Task: estimate the r2SCAN result for a neutral iridium vacancy (VIr) (8-fold site) in In4Ir3Rh in I4/mmm (supercell size: 32 atoms, reference: pure elements).
Answer: formation energy 0.0 eV

Q: What does HSE06 give for neutral palladium on the silicon site (PdSi) in Pd8SSi2 in P-1 (supercell size: 33 atoms, reference: pure elements) (remark: doubtful: it includes the strain energy of another functional's geometry)?
A: The formation energy is 3.1 eV.

Task: estimate the r2SCAN result for a neutral oxygen vacancy (VO) (next to 1 As) in stillwellite-type AsBBaO5 (supercell size: 24 atoms, reference: pure elements).
Answer: formation energy 2.2 eV

Task: estimate the HSE06 result for a neutral molybdenum vacancy (Vac(Mo)) (site 6 of 6) in HfMo14V in Cmmm (supercell size: 32 atoms, reference: pure elements) (remark: doubtful: it includes the strain energy of another functional's geometry).
Answer: formation energy 3.7 eV

Q: What does rVV10 give for a neutral indium vacancy (VIn) in Ga3InSe2Te2 in R3m (supercell size: 32 atoms, reference: pure elements)?
A: The formation energy is 1.9 eV.

Task: estimate the HSE06 result for a neutral Cu-on-Sc antisite (9-fold site) in Sc2Cu2Si3 in P21/m (28-atom cell, from the pure elements) (remark: doubtful: it includes the strain energy of another functional's geometry).
Answer: formation energy 3.3 eV

Q: What does HSE06 give for a neutral Hf vacancy in Hf2GaN in P63/mmc (32-atom cell, from the pure elements) (remark: doubtful: it includes the strain energy of another functional's geometry)?
A: The formation energy is 2.8 eV.

Task: estimate the PBEsol result for a neutral gallium vacancy (VGa) in GaIr3La2 in R-3m (supercell size: 24 atoms, reference: pure elements).
Answer: formation energy 2.7 eV

Q: What does PBEsol give for a neutral oxygen interstitial (O(i)) in Al3In3P4Sb2 in P1 (supercell size: 24 atoms, reference: pure elements)?
A: The formation energy is -1.8 eV.

Q: What does SevenNet-l3i5 (machine-learned potential) give for a neutral Ag-on-Te antisite (4-fold site) in V4AgTe8 in I-4m2 (26-atom cell, from the pure elements)?
A: The formation energy is 1.5 eV.

Q: What does r2SCAN give for a neutral platinum vacancy (VPt) in F6InPt in P-1 (supercell size: 32 atoms, reference: pure elements) (remark: doubtful)?
A: The formation energy is -0.3 eV.

Task: estimate the MACE-MPA-0 (machine-learned potential) result for a neutral S vacancy in Mn3Sn2S2 in R-3m (28-atom cell, from the pure elements).
Answer: formation energy 2.0 eV

Q: What does HSE06 give for a neutral Cu vacancy in Pt9Cu3B5 in P-62m (34-atom cell, from the pure elements) (remark: doubtful: it includes the strain energy of another functional's geometry)?
A: The formation energy is 0.6 eV.

Q: What does MS-PBEl give for a neutral C interstitial in Sc3Ru2Au in P4/mmm (24-atom cell, from the pure elements) (remark: doubtful: it includes the strain energy of another functional's geometry)?
A: The formation energy is 0.8 eV.

Q: What does HSE06 give for a neutral phosphorus vacancy (VP) (site 3 of 4) in AlB2GaP4 in Cm (supercell size: 32 atoms, reference: pure elements) (remark: doubtful: it includes the strain energy of another functional's geometry)?
A: The formation energy is 4.6 eV.

Q: What does r2SCAN give for a neutral neon interstitial (Ne(i)) in Cd4Hg2S5Se in P3m1 (supercell size: 36 atoms, reference: pure elements)?
A: The formation energy is 0.6 eV.

Q: What does PBEsol give for a neutral arsenic vacancy (VAs) (site 3 of 5) in As5Ga2In4P in Pm (supercell size: 24 atoms, reference: pure elements)?
A: The formation energy is 2.3 eV.

Task: estimate the r2SCAN result for a neutral Sn vacancy in SnGe5 in P-3m1 (36-atom cell, Ge-rich).
Answer: formation energy 0.3 eV

Q: What does GAM give for a neutral Xe interstitial in CaScSb in P4/nmm (24-atom cell, from the pure elements) (remark: doubtful: it includes the strain energy of another functional's geometry)?
A: The formation energy is 5.9 eV.

Q: What does r2SCAN give for a neutral Ti vacancy in TiCr2Mn in F-43m (32-atom cell, from the pure elements) (remark: doubtful: the cells may be in different spin or electronic states, so their differences needn't come from the stated change)?
A: The formation energy is -0.9 eV.

Task: estimate the LDA result for a neutral nitrogen interstitial (N(i)) in Al4TaTi in Cmcm (supercell size: 36 atoms, reference: pure elements) (remark: doubtful: it includes the strain energy of another functional's geometry).
Answer: formation energy -1.9 eV

Task: estimate the PET-OMat-S (machine-learned potential) result for a neutral rhodium vacancy (VRh) (site 2 of 3) in Rh3W in C2/m (32-atom supercell, Rh-rich conditions).
Answer: formation energy 2.8 eV

Q: What does r²SCAN+SOC give for neutral tellurium on the bismuth site (TeBi) (site 2 of 2) in Ba8Bi5Te in I-4 (supercell size: 28 atoms, reference: pure elements) (remark: doubtful: it includes the strain energy of another functional's geometry)?
A: The formation energy is -2.0 eV.

Q: What does HSE06 give for a neutral palladium vacancy (VPd) (site 1 of 3) in Pd5Te in Cmmm (36-atom supercell, Pd-rich conditions) (remark: doubtful: it includes the strain energy of another functional's geometry)?
A: The formation energy is 0.2 eV.